Formula & Space group & Case & Functional & Result & experiment \\
\hline
Y3C2Br & P-3m1 & (11-20) surface, 5.4 Å film & PBE & E_vac − EF 2.85 eV & - \\
W2B & I4/mcm & under -2% of biaxial strain in the (001) plane & PBE & length of lattice vector a 5.470 Å; unit cell dimension c 4.888 Å & unstrained W2B (tI12, I4/mcm): a = 5.56 Å \\